DFT results

BaSrHfS₄ (Cmmm, orthorhombic) by DFT (LDA) -> calculated smallest direct gap 0.582 eV
delta-VPO₅, +2% uniaxial strain parallel to [001] by DD-r2SCANH -> calculated smallest direct gap 4.501 eV
LuGaCl₆ (C2, monoclinic), with the lattice vectors of InGaCl₆ by DD-r2SCANH -> calculated smallest direct gap 6.728 eV, median energy of the optical transitions 12.23 eV
CBrAs (R3m, rhombohedral), (0001) in-plane biaxial strain of -0.5% by r2SCANh -> calculated smallest direct gap 4.001 eV
CH₃Cl₃Sn (Pnma, orthorhombic), applied [001]–[010] shear of +3.6% by HSE06+D3(BJ) -> calculated smallest direct gap 5.115 eV, hole mass (harmonic mean over directions) 1.345 m_e
Mg5ZnSTe5 (P3m1) by DFT-HSE06 -> calculated smallest direct gap 2.414 eV
CdZn₂Se₃ (P3m1, trigonal) by rSCAN -> calculated smallest direct gap 1.323 eV
Mg₂Zn₃S₂O₃ (P1, triclinic) by optB86b-vdW -> calculated smallest direct gap 1.674 eV
Tl2Cu2ZrSe4 (C2/m) by PBEsol0 -> calculated smallest direct gap 1.449 eV
C₁₈H₄F₄N₄S₄ (P1̄, triclinic), pressure: 1.5 GPa by DFT (LDA) -> calculated smallest direct gap 1.402 eV
ZnInSbTe (R3m, rhombohedral), with the lattice vectors of ZnInAsTe by DFT-HSE06 -> calculated smallest direct gap 1.351 eV
C₁₀H₆S₂ (P1̄, triclinic), pressure: 1.5 GPa by evGW0@r2SCAN -> calculated smallest direct gap 4.364 eV